Simulation summary

## amorphous indium gallium zinc oxide with an atomic ratio of In:Ga:Zn = 1:1:4, O atom (bonded to 4 Zn; 2.63 Å from the defect) at an O vacancy holding two H (charge 0; as two H on metals; the missing O was bonded to 1 In and 3 Zn; nearest metals Zn at 1.9 Å, Zn at 2.1 Å, Zn at 2.3 Å, In at 2.6 Å and Zn at 3.1 Å)
LAK on r²SCAN geometries results
remark: such values missed their lab check; a learned potential made the glass; the sign means little, as η is near 1
C_Q(¹⁷O): -2.31 MHz

## AlN(101̄0) passivated with one NH₂ group on every outermost Al and one H atom on every outermost N, band of the umbrella of CH3 bonded to N (3 modes per cell) at the reacting site after the step N-H* + Hf(NEtMe)4 → N-Hf(NEtMe)3* + HNEtMe, computational cell 0.9 nm² in area
DFT (PBEsol) results
remark: not checked against measurements; the product may have lower forms; rough, from few k-points
IR intensity per cell summed over both in-plane directions: 14 km/mol

## gas-phase reaction GeCl3(OiPr) → GeCl3 + OiPr
r²SCAN-D4//PBE0-D3(BJ) results
remark: not checked against measurements
DH_298 (bond dissociation enthalpy): 335.7 kJ/mol

## sphalerite (zinc sulfide), zinc-site tin, total spin moment of 0 μB in the +2 charge state and 1 μB in the +1 charge state
HSE06 + one-dimensional multiphonon theory results
remark: from an extrapolated curve; other routes probably dominate; such values missed their lab check badly, and real capture can be far faster
direct multiphonon-emission cross section for conduction-band electron capture at 300 K, q = +2: 2.9e-17 cm²
direct multiphonon-emission cross section for conduction-band electron capture at 150 K, q = +2: 3.3e-18 cm²
direct multiphonon-emission cross section for conduction-band electron capture at 450 K, q = +2: 1.9e-16 cm²
electron capture coefficient Cn at 300 K by direct multiphonon capture, initial charge state +2: 7.6e-10 cm³/s
thermal activation energy of σn near 300 K, electron capture at q = +2: 0.11 eV